Simulation summary

[LDA] Ag5Au2 (I4/mmm), -2% biaxial strain in the (100) plane (remark: doubtful: the k-mesh, or the interpolation on it, may be too coarse): density of states within about 0.2 eV of the Fermi level = 0.249 states/eV per atom